Simulation summary

Crystal; System; Method; Remark; ¹⁷O NMR quadrupolar coupling parameter C_Q [MHz]
a-InGaZnO4 (low density, 5.53 g/cc); "O atom (bonded to 2 In and 1 Zn; 2.86 Å from the defect) at an O vacancy (charge +2; the missing O was bonded to 3 In and 1 Ga; nearest metals Ga at 2.1 Å, In at 2.4 Å, In at 2.4 Å, In at 2.6 Å and In at 3.1 Å)"; LAK on r²SCAN geometries; "such values missed their lab check; a learned potential made the glass"; 6.26